Calculated properties

HfO2 with the monoclinic P21/c structure and dual cation substitution by Y (6.25%) and V (6.25%), cell and ions relaxed to zero stress, single Hf28Y2V2O64 SQS cell by r2SCAN+rVV10 → density 9.488 g/cm^3, effective polar phonon wavenumber 326 cm⁻¹
Hf0.5Zr0.5O2 with the monoclinic P21/c structure and dual cation substitution by Sr (6.25%) and Ta (12.5%), cell and ions relaxed to zero stress, single Hf13Zr13Ta4Sr2O64 SQS cell by r2SCAN+rVV10 → density 8.080 g/cm^3, effective polar phonon wavenumber 333 cm⁻¹
polar orthorhombic (Pca21) HfO2 with Pr on 18.8% of the cation sites and compensating vacancies on 4.69% of the O sites, stress-free, one quasi-random Hf26Pr6O61 cell by r2SCAN+rVV10 (remark: the polar phase is strongly distorted) → density 9.601 g/cm^3, effective polar phonon wavenumber 277 cm⁻¹
Y,P-codoped polar orthorhombic Hf0.5Zr0.5O2 (Pca2₁) with 6.25% Y and 6.25% P on the cation sites, cell and ions relaxed to zero stress, single Hf14Zr14Y2P2O64 SQS cell by r2SCAN+rVV10 → density 7.694 g/cm^3, effective polar phonon wavenumber 298 cm⁻¹
solid Hf(C6H6NO)2(OiPr)2 (C6H6NO has SMILES Cc1cccc([O-])n1), hypothetical molecular crystal built by substitution into the Ti analogue's structure, P21/c, 8 f.u. per primitive cell by rev-vdW-DF2 → density 1.681 g/cm^3, unit cell dimension along the unique axis 13.371 angstrom
TiSi2 [Fddd], randomly placed Cr atoms on Ti sites, 11.9 per 100 lattice sites, or 36% of the Ti sites, begun with parallel moments by PBEsol → density 4.50 g/cm^3, volume dilatation referred to a perfect lattice of as many sites (uncertain by no less than 0.5 percentage points) -5.8 %
a-Ru30Ta45N25, melt-quench model by PBEsol (remark: a learned potential made the glass) → density 13.8 g/cm^3
a-Ni72Al18O10, quenched from the melt, started from a ferromagnetic spin configuration by PBEsol (remark: its elements have begun to separate, so it may depend on the cell's size; a learned potential made the glass) → density 7.40 g/cm^3
solid Ba2(C9H10BN6)4 (C9H10BN6 has SMILES c1cnn([BH-](n2cccn2)n2cccn2)c1), molecular crystal, SG C2/c, 2 f.u./primitive cell, disordered structure treated as ordered by rev-vdW-DF2 → density 1.653 g/cm^3, unit cell dimension along the unique axis 15.912 angstrom
cubic copper [Fm-3m, cubic], randomly distributed substitutional Zr on Cu sites, 12.0 for every 100 atomic sites of the perfect crystal by PBEsol → density 8.77 g/cm^3, volume dilatation referred to a perfect lattice of as many sites (uncertain by no less than 0.5 percentage points) 12.4 %
cubic iridium [Fm-3m, cubic], randomly distributed substitutional Sn on Ir sites, 12.0 for every 100 atomic sites of the perfect crystal by PBEsol → density 20.7 g/cm^3, volume dilatation referred to a perfect lattice of as many sites (uncertain by no less than 0.5 percentage points) 4.4 %
solid Fe(C7H9O)(C5H5) (C7H9O has SMILES CC(O)c1cc[cH-]c1), molecular crystal, SG I41cd, 8 f.u./primitive cell by rev-vdW-DF2 → density 1.545 g/cm^3, lattice constant a 22.981 Å, lattice constant c 7.494 Å
solid La(C12H22NO2)3 (C12H22NO2 has SMILES CCC(C=C([O-])C(C)(C)C)=NCCOC), molecular crystal, space group P-1, 2 formula units per primitive cell, hypothetical packing copied from the Nd analogue by rev-vdW-DF2 → density 1.294 g/cm^3
solid Al2(C8H18As)2(Et)4 (C8H18As has SMILES CC(C)(C)[As-]C(C)(C)C), hypothetical molecular crystal built by substitution into the In analogue's structure, P2/c, 2 f.u. per primitive cell by rev-vdW-DF2 → density 1.250 g/cm^3, unit cell dimension along the unique axis 11.557 angstrom
solid Y(C12H24N3)3 (C12H24N3 has SMILES CC(C)N=C([N-]C(C)C)N1CCCCC1), hypothetical molecular crystal built by substitution into the Ce analogue's structure, P-1, 2 f.u. per primitive cell by rev-vdW-DF2 → density 1.176 g/cm^3
solid Cd2(C12H28NP2Se2)2(Me)2 (C12H28NP2Se2 has SMILES CC(C)P(=[Se])(N=P([Se-])(C(C)C)C(C)C)C(C)C), molecular crystal, SG P-1, 1 f.u./primitive cell by rev-vdW-DF2 → density 1.830 g/cm^3, lowest optical phonon frequency at Γ 32 cm⁻¹
solid Fe(C17H23)2 (C17H23 has SMILES CC(C)(C)c1c[c-](C(C)(C)C)c2ccccc12), molecular crystal, SG P21/c, 4 f.u./primitive cell by rev-vdW-DF2 → density 1.238 g/cm^3, unit cell dimension along the unique axis 9.589 angstrom
a-InSnO_x (In:Sn = 9:1) by r2SCAN (remark: a learned potential made the glass; this method missed its lab check) → density 6.94 g/cm³
tetragonal copper dialuminide [I4/mcm, tetragonal], randomly distributed substitutional Re on Cu sites, concentration 36% on the copper sublattice, 11.9 per 100 sites overall by PBEsol (remark: not fully relaxed) → density 5.82 g/cm^3, volume dilatation referred to a perfect lattice of as many sites (uncertain by no less than 0.5 percentage points) 5.9 %
solid-state HgI2, layered I41/amd phase, primitive cell with Z = 8 by rev-vdW-DF2 → density 6.156 g/cm^3, lattice constant a 8.962 Å, lattice constant c 24.418 Å, lowest optical phonon frequency at Γ 15 cm⁻¹
solid Er(C2H12B2N)3(thf) (C2H12B2N has SMILES [BH3-][N+]([BH3-])(C)C), molecular crystal, space group Pca21, 8 formula units per primitive cell, an ordered model of a disordered crystal by rev-vdW-DF2 → density 1.370 g/cm^3, smallest unit cell dimension 10.214 angstrom, second-largest lattice constant 20.248 angstrom, largest unit cell dimension 21.317 angstrom
tetragonal (P42/nmc) ZrO2 with Y on 6.25% of the cation sites and W on 3.12% of the cation sites, stress-free, one quasi-random Zr29Y2WO64 cell by r2SCAN+rVV10 → density 6.186 g/cm^3, effective polar phonon wavenumber 234 cm⁻¹
TiN [Fm-3m], randomly placed F atoms on N sites, 12.0 per 100 lattice sites, or 24% of the N sites by PBEsol → density 5.29 g/cm^3, volume dilatation referred to a perfect lattice of as many sites (uncertain by no less than 0.5 percentage points) 6.1 %
polar orthorhombic (Pca21) Hf0.5Zr0.5O2 with Ba on 6.25% of the cation sites and W on 6.25% of the cation sites, stress-free, one quasi-random Hf14Zr14Ba2W2O64 cell by r2SCAN+rVV10 → density 8.139 g/cm^3, effective polar phonon wavenumber 264 cm⁻¹
Hf0.5Zr0.5O2 with the monoclinic P21/c structure and dual cation substitution by Y (12.5%) and Mo (6.25%), cell and ions relaxed to zero stress, single Hf13Zr13Y4Mo2O64 SQS cell by r2SCAN+rVV10 → density 7.524 g/cm^3, effective polar phonon wavenumber 333 cm⁻¹
monoclinic (P21/c) Hf0.5Zr0.5O2 with Y on 6.25% of cation sites and H on 3.12% of anion sites, cell and ions relaxed to zero stress, single Hf15Zr15Y2O62H2 SQS cell by r2SCAN+rVV10 → density 7.740 g/cm^3, effective polar phonon wavenumber 355 cm⁻¹
monoclinic P21/c Hf0.5Zr0.5O2 doped with 12.5% Ti on the cation sites, in-plane cell vectors of the polar phase's (001) plane scaled by -2% biaxial strain, own orientation of lowest energy, one special quasi-random Hf14Zr14Ti4O64 cell by r2SCAN+rVV10 → density 7.846 g/cm^3, effective polar phonon wavenumber 354 cm⁻¹
orthorhombic nickel monosilicide [Pnma, orthorhombic], randomly distributed substitutional In on Si sites, concentration 24% on the silicon sublattice, 12.0 per 100 sites overall by PBEsol (remark: a cell changed shape, which a film might not allow) → density 6.96 g/cm^3, volume dilatation referred to a perfect lattice of as many sites (uncertain by no less than 0.5 percentage points) 8.5 %
cubic hafnium nitride [Fm-3m, cubic], randomly distributed substitutional Ru on Hf sites, concentration 24% on the hafnium sublattice, 12.0 per 100 sites overall by PBEsol (remark: not fully relaxed) → density 13.0 g/cm^3, volume dilatation referred to a perfect lattice of as many sites (uncertain by no less than 0.5 percentage points) -1.6 %
solid Cr(C13H15)2 (C13H15 has SMILES CC(C)(C)[c-]1ccc2ccccc21), molecular crystal, SG P21/c, 2 f.u./primitive cell by rev-vdW-DF2 → density 1.277 g/cm^3, unit cell dimension along the unique axis 11.014 angstrom, lowest optical phonon frequency at Γ 31 cm⁻¹
monoclinic (P21/c) Hf0.75Zr0.25O2 with Mg on 6.25% of the cation sites and compensating vacancies on 3.12% of the O sites, stress-free, one quasi-random Hf23Zr7Mg2O62 cell by r2SCAN+rVV10 → density 8.739 g/cm^3, effective polar phonon wavenumber 347 cm⁻¹
amorphous Ru24W36C40, melt-quenched by PBEsol (remark: some light atoms bonded to each other; not fully relaxed; a learned potential made the glass) → density 13.6 g/cm^3